Simulation summary

## orthorhombic cadmium zinc oxide Cd2ZnO3 in Imm2, No. 44
the study of doping limits (r2SCAN, against HSE06's band edges) results
n-type doping limit below the CBM: -2.46 eV
p-type pinning energy relative to the VBM: 0.43 eV
min(n-type doping limit below CBM, p-type doping limit above VBM): -2.46 eV

## ZnSn2O5 in Cmcm
the study of doping limits (r2SCAN, against HSE06's band edges) results
n-type doping limit below the CBM: -0.81 eV
p-type pinning energy relative to the VBM: 1.46 eV

## B-tantala
the study of doping limits (r2SCAN, against HSE06's band edges) results
n-type doping limit below the CBM: -0.47 eV
p-type pinning energy relative to the VBM: 1.74 eV

## orthorhombic strontium zinc oxide in Pnma, No. 62
the study of doping limits (r2SCAN, against HSE06's band edges) results
n-type doping limit below the CBM: 0.13 eV
p-type pinning energy relative to the VBM: 0.34 eV
min(n-type doping limit below CBM, p-type doping limit above VBM): 0.13 eV

## Al2Te3 in R-3c
the study of doping limits (r2SCAN+rVV10, against HSE06's band edges) results
n-type doping limit below the CBM: -0.20 eV
p-type pinning energy relative to the VBM: -0.10 eV

## orthorhombic aluminum tetraoxycarbide in Cmc2_1, No. 36
the study of doping limits (r2SCAN, against HSE06's band edges) results
n-type doping limit below the CBM: -0.44 eV
p-type pinning energy relative to the VBM: 1.38 eV

## tetragonal PbSbO2I in I4mm, No. 107
the study of doping limits (r2SCAN, against HSE06's band edges) results
n-type doping limit below the CBM: 1.62 eV
p-type pinning energy relative to the VBM: 1.22 eV

## rhombohedral ordered PbSe0.25S0.75 in R-3m, No. 166
the study of doping limits (r2SCAN+rVV10, against HSE06's band edges) results
n-type doping limit below the CBM: -0.27 eV
p-type pinning energy relative to the VBM: -0.65 eV